Computed values

With r2SCAN+rVV10, we obtain for the reaction C6H17N2Si* + H2O → SiMe2(NMe2)2 + OH* at a full inhibitor layer of bis(dimethylamino)dimethylsilane (bound by SiMe2(NMe2)2 → SiC6H17N2* + ½ H2; 1.2 per nm²) on Pt (111), bare (cell footprint 1.67 nm²) a H-C distance at the transition state (a bond that the reaction forms) of 1.31 Å, a O-H distance at the transition state (a bond that the reaction breaks) of 1.48 Å, a C-Pt distance at the transition state (a bond that the reaction breaks) of 2.31 Å, a N-Pt distance at the transition state (a bond that the reaction breaks, shorter of two) of 2.21 Å, a N-Pt distance at the transition state (a bond that the reaction breaks, longer of two) of 2.22 Å and a lower bound on the transition state's imaginary frequency of 1120 cm-1.
With r2SCAN+rVV10, we obtain for the reaction C6H9* + H2O → BuCCH + OH* at a full inhibitor layer of 1-hexyne (bound by BuCCH + OH* → C6H9* + H2O; 5.0 per nm²) on a-HfO2 slab with 6.7 surface OH per nm² (cell footprint 1.19 nm²) (remark: one patch of a glass that a learned potential made; other bonds change too; the reference surface relaxed to a lower form) a H-C distance at the transition state (a bond that the reaction forms) of 1.28 Å, a O-Hf distance at the transition state (a bond that the reaction forms) of 2.26 Å, a O-H distance at the transition state (a bond that the reaction breaks) of 1.30 Å, a C-Hf distance at the transition state (a bond that the reaction breaks) of 2.46 Å, a lower bound on the transition state's imaginary frequency of 581 cm-1 and a zero-point correction to the transition-state energy (relative to the separated reactants) of -0.03 eV.
With r2SCAN+rVV10, we obtain for the reaction O-H* + Ru(PhEt)(Et-chd) → O-Ru(PhEt)(Et-chd·H)* (Ru(PhEt)(Et-chd) = (1-ethyl-1,4-cyclohexadiene)(ethylbenzene)ruthenium) on amorphous Si2N2O with 1.7 NH2, 3.4 OH and 3.4 NH per nm² (1.18 nm² cell) (remark: one patch of a glass that a learned potential made; the slab has a lower form) a H-C distance at the transition state (a bond that the reaction forms) of 1.17 Å, a Ru-O distance at the transition state (a bond that the reaction forms) of 2.79 Å, a O-H distance at the transition state (a bond that the reaction breaks) of 1.66 Å, a lower bound on the transition state's imaginary frequency of 181 cm-1 and a zero-point correction to the transition-state energy (relative to the separated reactants) of 0.01 eV.
Calculations on the reaction C4H11OSi* + H2 → SiMe3(OMe) + H* at a full inhibitor layer of methoxytrimethylsilane (bound by SiMe3(OMe) → SiC4H11O* + ½ H2; 2.5 per nm²) on Ru (0001), bare (cell footprint 1.57 nm²) with r2SCAN+rVV10 (remark: some of the layer's molecules broke further as it was packed) yield a H-C distance at the transition state (a bond that the reaction forms) of 1.52 Å, a H-H distance at the transition state (a bond that the reaction breaks) of 2.28 Å, a C-Ru distance at the transition state (a bond that the reaction breaks, shortest of 3) of 2.29 Å, a C-Ru distance at the transition state (a bond that the reaction breaks, longest of 3) of 3.41 Å, a O-Ru distance at the transition state (a bond that the reaction breaks) of 2.56 Å and a lower bound on the transition state's imaginary frequency of 1066 cm-1.
With r2SCAN+rVV10, we obtain for the reaction N-H* + RuCp2 → N-Ru(C5H5)* + CpH (RuCp2 = bis(cyclopentadienyl)ruthenium) on NH2-functionalized α-cristobalite SiO2(101) (4.9 groups nm⁻²) (cell footprint 1.63 nm²) (remark: the slab has a lower form; the surface is metastable, as it has a lower form) a H-C distance at the transition state (a bond that the reaction forms) of 1.31 Å, a Ru-N distance at the transition state (a bond that the reaction forms) of 2.15 Å, a N-H distance at the transition state (a bond that the reaction breaks) of 1.40 Å, a Ru-C distance at the transition state (a bond that the reaction breaks, shortest of 5) of 2.16 Å, a Ru-C distance at the transition state (a bond that the reaction breaks, longest of 5) of 2.93 Å and a lower bound on the transition state's imaginary frequency of 1099 cm-1.
With r2SCAN+rVV10, we obtain for the reaction O-H* + HfCp(NMe2)3 → O-Hf(NMe2)3* + CpH (HfCp(NMe2)3 = (cyclopentadienyl)tris(dimethylamido)hafnium) on wurtzite CoO(0001) with 5.7 bridging OH per nm² (a model of cobalt's native oxide) (1.40 nm² cell) a H-C distance at the transition state (a bond that the reaction forms) of 1.32 Å, a Hf-O distance at the transition state (a bond that the reaction forms) of 2.03 Å, a O-H distance at the transition state (a bond that the reaction breaks) of 1.38 Å and a lower bound on the transition state's imaginary frequency of 1019 cm-1.
With r2SCAN+rVV10, we obtain for the reaction C6H9* + H2O → BuCCH + OH* at a full inhibitor layer of 1-hexyne (bound by BuCCH → C6H9* + ½ H2; 5.4 per nm²) on W (110), bare (cell footprint 1.48 nm²) a H-C distance at the transition state (a bond that the reaction forms) of 1.51 Å, a O-H distance at the transition state (a bond that the reaction breaks) of 1.20 Å and a lower bound on the transition state's imaginary frequency of 1376 cm-1.
Calculations on the reaction C5H7N2* + H2O → IMe + OH* at a full inhibitor layer of 1,3-dimethylimidazol-2-ylidene (bound by IMe → C5H7N2* + ½ H2; 3.4 per nm²) on Cu (111), bare (cell footprint 1.48 nm²) with r2SCAN+rVV10 yield a H-C distance at the transition state (a bond that the reaction forms) of 1.45 Å, a O-H distance at the transition state (a bond that the reaction breaks) of 1.18 Å, a C-Cu distance at the transition state (a bond that the reaction breaks, shortest of 3) of 1.97 Å, a C-Cu distance at the transition state (a bond that the reaction breaks, longest of 3) of 3.60 Å, a lower bound on the transition state's imaginary frequency of 1000 cm-1 and a zero-point correction to the transition-state energy (relative to the separated reactants) of -0.01 eV.
With r2SCAN+rVV10, we obtain for the reaction Ru(C5H5)Et(CO)* + H2 → RuH(C5H5)(CO)* + C2H6 on AlN(0001), with NH2 on three in four of the top Al atoms and NH3 on the rest, carrying the product of RuCpEt(CO)2 → Ru(C5H5)Et(CO)* + CO (cell footprint 1.00 nm²) (remark: the polar slab has an unscreened field; the precursor's own reaction is doubtful) a H-C distance at the transition state (a bond that the reaction forms) of 1.51 Å, a Ru-H distance at the transition state (a bond that the reaction forms) of 1.59 Å, a H-H distance at the transition state (a bond that the reaction breaks) of 1.70 Å, a Ru-C distance at the transition state (a bond that the reaction breaks) of 2.25 Å, a lower bound on the transition state's imaginary frequency of 662 cm-1 and a zero-point correction to the transition-state energy (relative to the separated reactants) of 0.13 eV.
Calculations on the reaction C8H18O3P* + H* → C8H18 + HO3P* at a full inhibitor layer of octylphosphonic acid (bound by OctPO3H2 + NH2* → PC8H18O3* + NH3; 4.3 per nm²) on amorphous Si3N4 with surface densities of 4.3 NH2 and 4.3 NH per nm² (cell footprint 1.16 nm²) with r2SCAN+rVV10 (remark: one patch of a glass that a learned potential made; the slab has a lower form) yield a H-C distance at the transition state (a bond that the reaction forms) of 1.21 Å, a P-C distance at the transition state (a bond that the reaction breaks) of 2.07 Å, a N-H distance at the transition state (a bond that the reaction breaks) of 1.74 Å, a lower bound on the transition state's imaginary frequency of 533 cm-1 and a zero-point correction to the activation barrier of -0.18 eV.